Relaxed structures from a DFT study of Cu on Al's site in Al2SbAs (P-4m2)

They can include metastable forms and reference structures, such as a clean host or a free molecule. Learned potentials proposed many of the starting structures, and made any amorphous part.

A periodic cell (Al23As12CuSb12, charge -2), relaxed in r2SCAN+rVV10:
48
Lattice="-4.1789 -8.3578 -5.9181 4.1789 -8.3578 5.9181 -8.3578 4.1789 5.9181" pbc="T T T"
As -2.098 -10.428 -2.959
As -6.231 -6.265 -3.012
As -2.137 -6.27 -3.015
Al -2.027 -12.511 -1.578
Al -6.281 -8.296 -1.634
Al -2.071 -8.298 -1.638
Al -6.296 -4.232 -1.632
Al -2.073 -4.24 -1.64
Sb -4.16 -12.549 -0.003
Sb -8.35 -8.359 0.013
Sb -4.176 -8.353 -0.025
Sb -0.003 -8.364 0.012
Sb -8.367 -4.158 -0.003
Sb -4.179 -4.177 -0.032
Sb -0.006 -4.172 0.011
Sb -0.007 -16.603 0.061
Sb -0.005 -12.651 0.06
Al -0.001 -10.506 1.538
Al 0.008 -2.031 1.54
Al -4.188 -10.444 1.582
Al -4.182 -6.261 1.572
Al 0.016 -6.267 1.596
Al -8.369 -6.247 1.592
Al -8.396 -2.091 1.635
Al -4.164 -2.09 1.575
Cu -0.006 -14.628 1.66
As -2.089 -10.461 2.946
As -6.252 -2.09 2.95
As -6.266 -10.452 2.972
As 2.076 -10.472 2.951
As -6.262 -6.261 2.956
As -2.089 -6.268 2.957
As 2.089 -6.274 2.982
As -2.077 -2.075 2.953
Al -2.088 -8.374 4.315
Al 2.149 -8.393 4.341
Al -6.333 -8.347 4.349
Al -6.269 -4.172 4.324
Al -2.073 -4.165 4.317
Al -6.269 -0.004 4.329
Al -6.331 -12.557 4.356
Sb -4.188 -8.376 5.905
Sb 0.013 -8.347 5.906
Sb -4.168 -4.179 5.925
Al -4.191 -6.29 7.511
Al -4.183 -2.087 7.533
Al 0.025 -6.273 7.551
As -2.098 -6.279 8.874

A periodic cell (Al23As12CuSb12), relaxed in r2SCAN+rVV10 with forces of up to 0.19 eV/Å left:
48
Lattice="-4.1789 -8.3578 -5.9181 4.1789 -8.3578 5.9181 -8.3578 4.1789 5.9181" pbc="T T T"
As -6.246 -6.249 -3
As -2.079 -10.398 -2.925
Al -2.108 -12.552 -1.624
Al -6.293 -8.279 -1.597
Al -2.083 -8.283 -1.593
Al -6.301 -4.23 -1.586
Al -2.088 -4.205 -1.581
Sb 0.002 -8.435 0.017
Sb -8.365 -8.332 0.027
Sb -4.184 -8.33 -0.01
Sb -4.191 -4.17 0.004
Sb -8.373 -4.137 0.035
Sb -0.002 -4.073 0.03
Al -4.148 -10.437 1.558
Al -4.188 -6.255 1.6
Al -0.02 -6.256 1.594
Al -8.367 -6.239 1.607
Al -4.18 -2.075 1.598
Al 0.002 -10.59 1.655
Al -8.364 -2.065 1.653
Al 0 -1.915 1.66
Cu 0.015 -14.609 1.77
As -6.237 -10.438 2.912
As -10.461 -2.06 2.936
As -2.094 -10.479 2.976
As 2.104 -10.466 2.982
As -6.278 -6.259 2.972
As -2.095 -6.262 2.961
As -6.257 -2.065 2.983
As -2.098 -2.036 2.978
Al -6.258 -12.489 4.312
Al -6.243 -8.377 4.298
Al -2.079 -8.362 4.316
Al 2.06 -8.333 4.309
Al -6.262 -4.166 4.324
Al -2.074 -4.155 4.309
Al -6.266 0.035 4.334
Sb -8.369 -12.268 5.899
Sb -8.353 -8.587 5.884
Sb -4.169 -8.363 5.922
Sb -0.006 -8.332 5.934
Sb -4.166 -4.169 5.914
Sb 0.006 -4.19 5.917
Al -4.183 -6.262 7.508
Al -4.176 -2.079 7.506
Al 0.006 -6.254 7.565
As -6.287 -2.09 8.838
As -2.115 -6.24 8.891

A periodic cell (Al23As12CuSb12, atomic moments summing to 1.1 μB), relaxed in r2SCAN+rVV10 with forces of up to 0.16 eV/Å left:
48
Lattice="-4.1789 -8.3578 -5.9181 4.1789 -8.3578 5.9181 -8.3578 4.1789 5.9181" pbc="T T T"
As -6.296 -6.269 -3.001
Al -2.073 -12.562 -1.572
Al -6.293 -8.325 -1.622
Al -2.105 -8.336 -1.645
Al -6.287 -4.215 -1.627
Al -2.105 -4.199 -1.638
Sb -4.185 -8.349 -0.031
Sb -8.356 -4.177 -0.005
Sb -4.186 -4.185 -0.027
Sb -0.018 -4.148 -0.015
Sb 0.023 -16.602 0.062
Sb 0.033 -12.65 0.052
Al -0.006 -10.488 1.612
Al -4.175 -10.437 1.573
Al -8.36 -6.266 1.585
Al -4.174 -6.27 1.576
Al 0.008 -6.265 1.591
Al -8.331 -2.09 1.583
Al -4.165 -2.099 1.576
Al 0.005 -2.045 1.623
Cu -0.031 -14.617 1.764
As -6.259 -10.449 2.946
As -2.08 -6.268 2.947
As -10.422 -2.088 2.884
As -2.096 -10.457 2.954
As 2.088 -10.437 2.965
As -10.432 -6.283 2.975
As -6.264 -6.275 2.95
As -6.244 -2.088 2.955
As -2.085 -2.082 2.964
Al -6.281 -12.529 4.33
Al -6.272 -8.368 4.32
Al -2.074 -8.362 4.306
Al 2.105 -8.345 4.349
Al -6.266 -4.182 4.301
Al -2.079 -4.178 4.31
Al -6.273 0.001 4.318
Sb -4.161 -8.357 5.902
Sb 0.003 -8.348 5.929
Sb -8.368 -4.199 5.894
Sb -4.176 -4.181 5.909
Sb 0.004 -4.189 5.927
Sb -4.185 -0.002 5.92
Al -4.195 -6.272 7.501
Al -0.039 -6.267 7.544
Al -4.174 -2.093 7.507
As -2.13 -6.264 8.888
As -6.265 -2.095 8.875

A periodic cell (Al23As12CuSb12, charge +2), relaxed in r2SCAN+rVV10 with forces of up to 0.19 eV/Å left:
48
Lattice="-4.1789 -8.3578 -5.9181 4.1789 -8.3578 5.9181 -8.3578 4.1789 5.9181" pbc="T T T"
As -2.136 -6.248 -2.954
As -6.206 -6.24 -2.946
Al -2.104 -12.557 -1.651
Al -6.3 -8.297 -1.597
Al -2.13 -8.322 -1.606
Al -6.285 -4.194 -1.578
Al -2.113 -4.18 -1.601
Sb -0.011 -16.483 -0.009
Sb -4.147 -12.536 0.012
Sb -0.017 -8.428 0.003
Sb -4.201 -8.343 0.015
Sb -8.398 -4.167 0.023
Sb -4.19 -4.164 0.026
Sb -0.004 -4.082 0.002
Al -4.164 -10.441 1.591
Al -8.361 -6.259 1.599
Al -4.175 -6.258 1.612
Al -0.015 -6.253 1.595
Al -8.407 -2.087 1.617
Al -4.192 -2.081 1.615
Cu -0.009 -14.623 1.73
Al -0.02 -10.571 1.657
Al -0.006 -1.944 1.662
As -6.27 -10.461 2.915
As -2.105 -10.461 2.99
As -6.276 -6.275 2.957
As -2.081 -6.251 2.961
As -10.432 -6.234 2.975
As -6.289 -2.091 2.975
As -2.095 -2.038 2.988
Al -6.262 -12.53 4.27
Al -6.247 -8.39 4.264
Al -2.068 -8.343 4.304
Al 2.056 -8.345 4.269
Al -6.286 -4.193 4.299
Al -2.073 -4.157 4.302
Al -6.278 0.013 4.285
Sb -8.337 -8.583 5.919
Sb -4.169 -8.372 5.923
Sb -4.172 -4.178 5.902
Sb -4.214 0.01 5.933
Sb 0.018 -8.341 5.953
Al -4.183 -6.271 7.487
Al 0.045 -6.253 7.543
Al -4.185 -2.094 7.494
As -6.282 -2.095 8.829
As -6.258 -6.288 8.872
As -2.091 -6.265 8.858

A periodic cell (Al23As12CuSb12, charge -1, atomic moments summing to 0.5 μB), relaxed in r2SCAN+rVV10 with forces of up to 0.21 eV/Å left:
48
Lattice="-4.1789 -8.3578 -5.9181 4.1789 -8.3578 5.9181 -8.3578 4.1789 5.9181" pbc="T T T"
As -6.231 -6.264 -3.017
As -2.092 -10.419 -2.949
Al -2.068 -12.533 -1.605
Al -6.286 -8.293 -1.621
Al -2.077 -8.298 -1.623
Al -6.297 -4.238 -1.617
Al -2.078 -4.235 -1.621
Sb -0.005 -16.545 0.015
Sb -0.001 -12.706 0.012
Sb -8.355 -8.355 0.015
Sb -0.002 -8.404 0.012
Sb -4.178 -8.35 -0.02
Sb -8.367 -4.159 0.01
Sb -4.182 -4.181 -0.021
Sb -0.002 -4.136 0.015
Al -0.001 -10.552 1.591
Al -4.172 -10.446 1.571
Al -8.368 -6.252 1.596
Al -4.183 -6.264 1.581
Al 0 -6.269 1.593
Al -8.378 -2.089 1.638
Al -4.168 -2.091 1.581
Al 0.004 -1.986 1.591
Cu 0.002 -14.626 1.694
As -6.254 -10.452 2.945
As -10.483 -2.086 2.904
As -2.092 -10.476 2.957
As 2.086 -10.478 2.962
As -6.268 -6.267 2.957
As -2.092 -6.269 2.956
As 2.08 -6.278 2.954
As -6.252 -2.087 2.957
As -2.084 -2.06 2.961
Al -6.292 -12.538 4.325
Al -6.288 -8.365 4.319
Al -2.084 -8.374 4.311
Al 2.106 -8.374 4.319
Al -6.268 -4.176 4.317
Al -2.077 -4.164 4.309
Al -6.266 0.004 4.323
Sb -4.178 -8.379 5.91
Sb 0.005 -8.345 5.918
Sb -4.17 -4.181 5.918
Sb 0.01 -4.195 5.915
Al -4.19 -6.285 7.506
Al -4.181 -2.09 7.521
Al 0.018 -6.269 7.554
As -2.105 -6.271 8.872

A periodic cell (Al23As12CuSb12, charge +1, atomic moments summing to 0.5 μB), relaxed in r2SCAN+rVV10 with forces of up to 0.20 eV/Å left:
48
Lattice="-4.1789 -8.3578 -5.9181 4.1789 -8.3578 5.9181 -8.3578 4.1789 5.9181" pbc="T T T"
As -6.222 -6.248 -2.978
As -2.123 -6.247 -2.977
As -2.075 -10.409 -2.938
Al -2.105 -12.556 -1.638
Al -6.294 -8.292 -1.602
Al -2.106 -8.305 -1.605
Al -6.29 -4.215 -1.589
Al -2.101 -4.197 -1.597
Sb -4.162 -12.544 0
Sb -0.006 -8.432 0.003
Sb -8.374 -8.341 0.017
Sb -4.191 -8.34 -0.004
Sb -8.38 -4.156 0.027
Sb -4.19 -4.168 0.009
Sb -0.003 -4.083 0.009
Al -4.154 -10.441 1.568
Al -8.361 -6.252 1.601
Al -4.179 -6.259 1.598
Al -0.014 -6.257 1.592
Al -8.384 -2.078 1.629
Al -4.186 -2.08 1.601
Cu 0.001 -14.615 1.732
Al -0.007 -10.579 1.651
Al -0.003 -1.938 1.658
As -6.248 -10.447 2.913
As -2.097 -10.472 2.978
As -6.272 -6.263 2.961
As -2.087 -6.261 2.955
As -6.273 -2.077 2.976
As -2.098 -2.042 2.979
Al -6.254 -12.508 4.289
Al -6.237 -8.378 4.276
Al -2.073 -8.357 4.303
Al 2.057 -8.342 4.285
Al -6.27 -4.177 4.308
Al -2.075 -4.161 4.301
Al -6.268 0.023 4.309
Sb -8.365 -12.296 5.898
Sb -8.339 -8.581 5.893
Sb -4.166 -8.367 5.922
Sb 0.006 -8.339 5.94
Sb -4.167 -4.174 5.908
Al -4.177 -6.266 7.497
Al 0.026 -6.255 7.548
Al -4.175 -2.085 7.5
As -6.281 -2.095 8.832
As -6.254 -6.289 8.882
As -2.097 -6.253 8.874

A periodic cell (Al47As24CuSb24, charge -1, atomic moments summing to 0.6 μB), relaxed in r2SCAN+rVV10:
96
Lattice="0 8.3578 11.8363 8.3578 -12.5367 0 8.3578 12.5367 0" pbc="T T T"
Sb 8.352 -12.362 0.02
Sb 8.354 -8.535 0.019
Sb 4.176 -4.175 0.01
Sb 8.356 -4.24 0.019
Sb 12.534 -4.174 0.01
Sb 4.169 0.017 0.004
Sb 8.355 -0.007 0.012
Sb 12.54 0.014 0.003
Sb 4.168 4.163 0.001
Sb 8.355 4.191 0
Sb 12.542 4.161 0.003
Sb 8.356 8.423 0.013
Al 8.361 -6.391 1.585
Al 4.174 -2.075 1.593
Al 8.36 -2.118 1.601
Al 12.546 -2.075 1.594
Al 4.154 2.091 1.638
Al 8.359 2.094 1.611
Al 12.566 2.088 1.637
Al 4.172 6.256 1.588
Al 8.359 6.297 1.593
Al 12.547 6.255 1.588
Al 8.359 10.567 1.588
Cu 8.36 -10.45 1.713
As 2.066 2.095 2.925
As 14.651 2.088 2.923
As 6.272 -6.3 2.963
As 10.444 -6.299 2.964
As 6.265 -2.095 2.966
As 10.451 -2.097 2.965
As 6.273 2.091 2.962
As 10.444 2.089 2.961
As 6.267 6.274 2.958
As 10.449 6.273 2.957
As 6.272 10.479 2.967
As 10.444 10.481 2.966
Al 6.268 -4.201 4.315
Al 10.445 -4.2 4.316
Al 6.265 0.003 4.33
Al 10.449 0.001 4.329
Al 2.101 0.064 4.31
Al 14.61 0.06 4.311
Al 2.104 4.122 4.314
Al 14.611 4.119 4.309
Al 6.266 4.178 4.326
Al 10.447 4.177 4.325
Al 6.271 8.374 4.311
Al 10.442 8.374 4.31
Sb 8.354 -8.363 5.904
Sb 8.355 -4.183 5.918
Sb 4.173 0.002 5.93
Sb 8.356 0 5.923
Sb 12.537 -0.001 5.931
Sb 4.18 4.185 5.932
Sb 8.355 4.182 5.923
Sb 12.531 4.179 5.931
Sb 4.182 8.357 5.915
Sb 8.355 8.364 5.919
Sb 12.528 8.357 5.913
Sb 8.355 12.549 5.906
Al 8.36 -6.283 7.506
Al 8.359 -2.092 7.517
Al 4.186 2.091 7.521
Al 8.36 2.09 7.52
Al 12.534 2.09 7.522
Al 4.186 6.27 7.52
Al 8.36 6.271 7.516
Al 12.532 6.268 7.517
Al 4.18 10.447 7.513
Al 12.539 10.446 7.51
Al 8.36 10.464 7.505
Al 8.359 14.631 7.508
As 6.261 -2.096 8.87
As 10.454 -2.095 8.87
As 6.271 2.087 8.888
As 10.446 2.089 8.888
As 2.089 6.272 8.879
As 6.274 6.27 8.89
As 10.442 6.271 8.889
As 14.626 6.27 8.877
As 6.273 10.446 8.88
As 10.444 10.447 8.879
As 6.272 14.631 8.886
As 10.445 14.631 8.885
Al 2.088 4.187 10.245
Al 10.443 4.174 10.25
Al 14.625 4.186 10.246
Al 6.257 12.538 10.246
Al 10.456 12.539 10.246
Al 6.292 -0.014 10.251
Al 10.419 -0.012 10.251
Al 6.271 4.173 10.25
Al 2.061 8.365 10.253
Al 6.263 8.36 10.253
Al 10.45 8.361 10.252
Al 14.649 8.36 10.252

A periodic cell (Al47As24CuSb24, charge -2), relaxed in r2SCAN+rVV10:
96
Lattice="0 8.3578 11.8363 8.3578 -12.5367 0 8.3578 12.5367 0" pbc="T T T"
Sb 8.358 -4.178 0.007
Sb 8.358 0.006 0
Sb 8.358 8.361 0.002
Sb 8.357 -12.41 0.076
Sb 8.357 -8.491 0.075
Al 8.358 -6.332 1.534
Al 8.358 10.509 1.537
Al 4.17 -2.073 1.59
Al 8.359 -2.085 1.597
Al 12.548 -2.073 1.589
Al 4.144 2.089 1.638
Al 8.357 2.09 1.606
Al 12.571 2.09 1.638
Al 4.166 6.254 1.585
Al 8.358 6.268 1.59
Al 12.55 6.254 1.585
Cu 8.357 -10.453 1.684
As 6.278 -6.283 2.949
As 10.436 -6.284 2.949
As 2.057 2.087 2.91
As 14.658 2.087 2.91
As 6.265 -2.089 2.96
As 10.452 -2.089 2.96
As 6.274 2.09 2.958
As 10.44 2.09 2.958
As 6.264 6.272 2.954
As 10.451 6.272 2.955
As 6.278 10.465 2.952
As 10.438 10.464 2.951
Al 6.275 -4.196 4.311
Al 10.441 -4.197 4.311
Al 6.265 0.004 4.332
Al 10.45 0.004 4.332
Al 2.104 0.06 4.286
Al 14.612 0.059 4.287
Al 2.098 4.119 4.28
Al 14.616 4.119 4.28
Al 6.262 4.179 4.322
Al 10.453 4.178 4.323
Al 6.266 8.376 4.308
Al 10.449 8.377 4.309
Sb 8.357 -8.364 5.886
Sb 8.358 -4.18 5.924
Sb 4.173 -0.013 5.926
Sb 8.358 -0.005 5.929
Sb 12.544 -0.014 5.926
Sb 4.17 4.186 5.913
Sb 8.357 4.185 5.915
Sb 12.546 4.187 5.913
Sb 4.176 8.36 5.911
Sb 8.357 8.368 5.912
Sb 12.54 8.36 5.912
Sb 8.359 12.541 5.887
Al 8.358 -6.291 7.503
Al 8.359 -2.094 7.539
Al 4.188 2.092 7.505
Al 8.358 2.097 7.521
Al 12.528 2.092 7.505
Al 4.181 6.267 7.511
Al 8.358 6.278 7.513
Al 12.535 6.267 7.512
Al 4.153 10.443 7.529
Al 12.563 10.444 7.529
Al 8.358 10.468 7.503
Al 8.358 14.626 7.492
As 6.275 -2.096 8.905
As 10.441 -2.096 8.906
As 6.265 2.094 8.88
As 10.45 2.093 8.88
As 2.092 6.265 8.871
As 6.27 6.281 8.881
As 10.445 6.281 8.881
As 14.623 6.264 8.871
As 6.265 10.449 8.873
As 10.45 10.449 8.873
As 6.266 14.622 8.869
As 10.448 14.623 8.869
Al 2.085 4.176 10.232
Al 6.273 4.183 10.239
Al 10.442 4.183 10.239
Al 14.63 4.176 10.232
Al 6.254 12.538 10.246
Al 10.46 12.539 10.246
Al 6.34 0.01 10.277
Al 10.374 0.01 10.28
Al 2.016 8.339 10.28
Al 14.699 8.338 10.279
Al 6.255 8.368 10.253
Al 10.459 8.367 10.253
Sb 4.178 4.182 11.835
Sb 12.539 4.181 11.835
Sb 4.158 8.375 11.83
Sb 12.557 8.376 11.83
Sb 4.16 12.517 11.829
Sb 8.358 12.531 11.833
Sb 12.556 12.518 11.828

A periodic cell (Al47As24CuSb24), relaxed in r2SCAN+rVV10:
96
Lattice="0 8.3578 11.8363 8.3578 -12.5367 0 8.3578 12.5367 0" pbc="T T T"
Sb 8.353 -4.296 0.03
Sb 4.175 -4.172 0.023
Sb 12.534 -4.173 0.022
Sb 4.171 0.019 0.014
Sb 8.353 -0.031 0.03
Sb 12.53 0.014 0.011
Sb 4.179 4.161 0.011
Sb 8.356 4.214 0.018
Sb 12.531 4.159 0.013
Sb 8.355 8.484 0.02
Al 8.356 -6.432 1.644
Al 8.354 -2.151 1.616
Al 4.17 -2.071 1.606
Al 12.535 -2.074 1.606
Al 4.165 2.093 1.645
Al 8.354 2.095 1.611
Al 12.544 2.087 1.643
Al 4.173 6.257 1.598
Al 8.355 6.334 1.603
Al 12.537 6.257 1.597
Al 8.351 10.615 1.639
Cu 8.357 -10.444 1.758
As 2.074 2.107 2.936
As 14.634 2.097 2.935
As 6.257 -6.316 2.979
As 10.453 -6.313 2.981
As 6.262 -2.098 2.972
As 10.444 -2.096 2.974
As 6.276 2.096 2.974
As 10.432 2.095 2.973
As 6.266 6.278 2.963
As 10.443 6.279 2.962
As 6.261 10.496 2.982
As 10.443 10.5 2.98
Al 6.266 -4.202 4.321
Al 10.442 -4.199 4.322
Al 6.26 0.003 4.334
Al 10.444 0.004 4.336
Al 2.095 0.073 4.331
Al 14.609 0.068 4.334
Al 2.107 4.126 4.346
Al 14.607 4.12 4.342
Al 6.265 4.186 4.339
Al 10.442 4.185 4.337
Al 6.276 8.375 4.316
Al 10.43 8.378 4.313
Sb 8.354 -4.189 5.915
Sb 4.175 0.015 5.941
Sb 8.351 -0.002 5.926
Sb 12.531 0.012 5.943
Sb 8.355 4.186 5.937
Sb 12.524 4.185 5.947
Sb 4.185 8.342 5.91
Sb 12.522 8.343 5.906
Sb 8.355 8.368 5.925
Sb 8.354 12.554 5.924
Sb 8.357 16.714 5.926
Sb 4.187 4.184 5.957
Al 8.353 -6.27 7.523
Al 8.353 -2.098 7.507
Al 4.183 2.095 7.548
Al 8.355 2.086 7.526
Al 12.528 2.096 7.544
Al 4.19 6.276 7.542
Al 8.354 6.278 7.53
Al 12.519 6.273 7.535
Al 4.194 10.438 7.5
Al 12.513 10.44 7.497
Al 8.353 10.462 7.516
Al 8.355 14.634 7.531
As 6.244 -2.095 8.842
As 10.461 -2.094 8.844
As 6.278 2.077 8.906
As 10.433 2.08 8.904
As 2.084 6.283 8.89
As 6.277 6.268 8.911
As 10.431 6.268 8.906
As 14.621 6.28 8.888
As 6.27 10.449 8.887
As 10.437 10.45 8.885
As 6.269 14.637 8.901
As 10.439 14.639 8.903
Al 6.256 -0.04 10.241
Al 10.453 -0.035 10.239
Al 2.089 8.388 10.241
Al 14.612 8.384 10.238
Al 2.09 4.2 10.258
Al 6.264 4.165 10.265
Al 10.443 4.167 10.264
Al 14.619 4.198 10.258
Al 6.266 8.364 10.263
Al 10.437 8.362 10.259
Al 6.266 12.542 10.253
Al 10.443 12.541 10.252
Sb 8.35 -3.944 11.827
Sb 8.357 -0.227 11.829

A periodic cell (Al47As24CuSb24, charge -1, atomic moments summing to 0.5 μB), relaxed in r2SCAN+rVV10:
96
Lattice="0 8.3578 11.8363 8.3578 -12.5367 0 8.3578 12.5367 0" pbc="T T T"
Sb 8.359 -12.357 0.013
Sb 8.355 -8.541 0.02
Sb 4.177 -4.175 0.009
Sb 8.357 -4.249 0.019
Sb 12.537 -4.176 0.008
Sb 4.171 0.016 0.002
Sb 8.357 -0.017 0.012
Sb 12.543 0.013 0
Sb 4.175 4.16 0
Sb 8.358 4.196 0.007
Sb 12.54 4.159 0
Sb 8.358 8.431 0.011
Al 8.358 -6.392 1.596
Al 4.172 -2.074 1.596
Al 8.358 -2.124 1.602
Al 12.543 -2.076 1.597
Al 4.16 2.09 1.638
Al 8.358 2.091 1.604
Al 12.556 2.087 1.636
Al 4.172 6.255 1.59
Al 8.358 6.306 1.592
Al 12.543 6.255 1.589
Al 8.357 10.571 1.591
Cu 8.358 -10.454 1.719
As 2.073 2.095 2.922
As 14.641 2.093 2.922
As 6.267 -6.302 2.965
As 10.447 -6.301 2.965
As 6.265 -2.094 2.964
As 10.449 -2.094 2.965
As 6.278 2.091 2.962
As 10.437 2.091 2.962
As 6.267 6.274 2.957
As 10.448 6.274 2.957
As 6.271 10.482 2.967
As 10.443 10.483 2.966
Al 6.271 -4.199 4.314
Al 10.442 -4.199 4.314
Al 6.266 0.003 4.331
Al 10.447 0.003 4.332
Al 2.1 0.066 4.31
Al 14.614 0.065 4.311
Al 2.104 4.12 4.314
Al 14.612 4.119 4.314
Al 6.265 4.18 4.327
Al 10.449 4.18 4.327
Al 6.273 8.375 4.31
Al 10.44 8.376 4.309
Sb 8.359 -8.362 5.905
Sb 8.357 -4.186 5.917
Sb 4.175 0.001 5.929
Sb 8.356 -0.004 5.926
Sb 12.539 0 5.929
Sb 4.181 4.184 5.93
Sb 8.357 4.184 5.922
Sb 12.535 4.187 5.928
Sb 12.532 8.35 5.905
Sb 4.182 8.35 5.907
Sb 8.357 8.367 5.918
Sb 8.358 12.547 5.907
Al 8.357 -6.281 7.511
Al 8.357 -2.097 7.518
Al 4.187 2.093 7.523
Al 8.358 2.091 7.52
Al 12.528 2.094 7.522
Al 4.188 6.27 7.522
Al 8.357 6.276 7.517
Al 12.528 6.27 7.522
Al 4.179 10.441 7.508
Al 12.536 10.442 7.507
Al 8.358 10.464 7.508
Al 8.358 14.63 7.51
As 6.258 -2.096 8.866
As 10.455 -2.095 8.867
As 6.273 2.084 8.891
As 10.442 2.084 8.891
As 2.091 6.273 8.877
As 6.275 6.272 8.893
As 10.438 6.272 8.892
As 14.623 6.272 8.878
As 6.27 10.448 8.878
As 10.445 10.448 8.877
As 6.268 14.629 8.883
As 10.446 14.63 8.883
Al 2.089 4.187 10.243
Al 10.443 4.174 10.25
Al 14.626 4.186 10.243
Al 6.264 12.539 10.247
Al 10.45 12.539 10.247
Al 6.288 -0.018 10.252
Al 10.424 -0.017 10.255
Al 6.27 4.173 10.251
Al 2.066 8.365 10.251
Al 6.264 8.364 10.254
Al 10.448 8.363 10.253
Al 14.648 8.364 10.251

A periodic cell (Al23As12CuSb12, charge +1, net moment 1 μB), relaxed in HSE06 with forces of up to 0.10 eV/Å left:
48
Lattice="-4.1789 -8.3578 -5.9181 4.1789 -8.3578 5.9181 -8.3578 4.1789 5.9181" pbc="T T T"
As -2.076 -10.413 -2.941
As -6.25 -6.251 -2.947
As -2.1 -6.249 -2.945
Al -2.122 -12.56 -1.641
Al -6.295 -8.304 -1.587
Al -2.105 -8.318 -1.591
Al -6.29 -4.206 -1.578
Al -2.103 -4.186 -1.585
Sb -4.164 -12.54 0
Sb -0.001 -8.435 0.002
Sb -8.381 -8.339 0.018
Sb -4.19 -8.341 0.003
Sb -8.38 -4.156 0.031
Sb -4.192 -4.167 0.019
Sb 0.001 -4.081 0.008
Al -4.154 -10.442 1.562
Al -8.361 -6.252 1.596
Al -4.179 -6.261 1.595
Al -0.017 -6.259 1.588
Al -8.382 -2.073 1.62
Al -4.189 -2.078 1.598
Cu -0.002 -14.615 1.746
Al -0.006 -10.578 1.654
Al -0.008 -1.94 1.66
As -6.249 -10.446 2.905
As -2.099 -10.47 2.977
As -6.273 -6.265 2.96
As -2.088 -6.259 2.956
As -6.275 -2.08 2.979
As -2.102 -2.046 2.982
Al -6.234 -12.506 4.277
Al -6.218 -8.382 4.27
Al -2.072 -8.354 4.306
Al 2.042 -8.332 4.28
Al -6.266 -4.181 4.314
Al -2.074 -4.164 4.309
Al -6.268 0.021 4.309
Sb -8.361 -12.292 5.87
Sb -8.338 -8.583 5.865
Sb -4.159 -8.363 5.922
Sb 0.001 -8.341 5.941
Sb -4.166 -4.175 5.904
Al -4.175 -6.263 7.487
Al 0.023 -6.252 7.533
Al -4.174 -2.088 7.485
As -6.279 -2.09 8.822
As -6.248 -6.283 8.883
As -2.095 -6.256 8.873

A periodic cell (Al23As12CuSb12, charge -2), relaxed in HSE06:
48
Lattice="-4.1789 -8.3578 -5.9181 4.1789 -8.3578 5.9181 -8.3578 4.1789 5.9181" pbc="T T T"
As -2.106 -10.422 -2.963
As -6.247 -6.265 -3.002
Al -2.026 -12.505 -1.582
Al -6.289 -8.297 -1.627
Al -2.062 -8.299 -1.63
Al -6.305 -4.232 -1.626
Al -2.064 -4.24 -1.635
Sb -0.004 -12.645 0.046
Sb -4.16 -12.548 -0.006
Sb -8.353 -8.361 0.022
Sb -4.175 -8.355 -0.024
Sb 0.004 -8.361 0.014
Sb -8.374 -4.155 0.004
Sb -4.178 -4.176 -0.037
Sb -0.001 -4.179 0.014
Sb -0.005 -16.608 0.05
Al -0.002 -10.507 1.529
Al 0.007 -2.031 1.529
Al -4.187 -10.446 1.583
Al -4.179 -6.258 1.567
Al 0.019 -6.269 1.598
Al -8.374 -6.246 1.595
Al -8.388 -2.089 1.639
Al -4.162 -2.091 1.574
Cu -0.005 -14.626 1.66
As -2.086 -10.463 2.945
As -6.26 -6.262 2.949
As -10.477 -2.092 2.914
As -6.267 -10.452 2.974
As 2.066 -10.476 2.951
As -2.089 -6.268 2.957
As 2.089 -6.275 2.988
As -6.245 -2.086 2.953
As -2.074 -2.072 2.951
Al -2.089 -8.375 4.317
Al 2.152 -8.397 4.34
Al -6.329 -8.344 4.346
Al -6.27 -4.174 4.319
Al -2.077 -4.163 4.316
Al -6.268 0 4.33
Al -6.331 -12.562 4.353
Sb -4.188 -8.375 5.909
Sb 0.015 -8.348 5.906
Sb -4.173 -4.181 5.923
Al -4.199 -6.289 7.513
Al 0.021 -6.273 7.549
Al -4.186 -2.091 7.536
As -2.102 -6.28 8.866

A periodic cell (Al23As12CuSb12, charge -1, net moment 1 μB), relaxed in HSE06:
48
Lattice="-4.1789 -8.3578 -5.9181 4.1789 -8.3578 5.9181 -8.3578 4.1789 5.9181" pbc="T T T"
As -6.263 -6.263 -2.993
As -2.088 -10.418 -2.946
Al -2.072 -12.537 -1.61
Al -6.288 -8.299 -1.614
Al -2.07 -8.301 -1.612
Al -6.298 -4.232 -1.606
Al -2.073 -4.229 -1.609
Sb -8.357 -8.358 0.017
Sb 0.004 -8.412 0.014
Sb -4.176 -8.349 -0.021
Sb -8.371 -4.158 0.013
Sb -4.179 -4.179 -0.018
Sb 0.001 -4.123 0.019
Al 0.003 -10.558 1.589
Al -4.166 -10.445 1.562
Al -8.368 -6.254 1.591
Al -4.18 -6.265 1.575
Al 0.001 -6.268 1.577
Al -8.372 -2.085 1.636
Al -4.168 -2.089 1.577
Al 0.005 -1.98 1.596
Cu 0.004 -14.624 1.693
As -6.25 -10.452 2.934
As 2.077 -6.278 2.946
As -10.453 -2.085 2.931
As -2.088 -10.475 2.956
As 2.089 -10.478 2.963
As -6.266 -6.266 2.953
As -2.086 -6.272 2.95
As -6.247 -2.085 2.961
As -2.087 -2.066 2.963
Al -6.285 -12.533 4.32
Al -6.276 -8.367 4.309
Al -2.087 -8.373 4.313
Al 2.105 -8.37 4.314
Al -6.266 -4.178 4.319
Al -2.076 -4.171 4.311
Al -6.266 0.006 4.329
Sb -8.36 -12.384 5.911
Sb -8.353 -8.515 5.901
Sb -4.18 -8.374 5.912
Sb 0.006 -8.349 5.909
Sb -4.17 -4.18 5.913
Sb 0.013 -4.196 5.911
Al -4.189 -6.279 7.501
Al 0.01 -6.273 7.545
Al -4.182 -2.093 7.513
As -2.107 -6.272 8.874
